With vdW-DF, we obtain for a neutral v_Cl center in orthorhombic K2PdF3Cl (Amm2, #38) (periodic cell with 28 atoms) a theoretical largest gap near E_F of 1.879 eV and a theoretical E_gap (HOMO-LUMO) of 0.614 eV.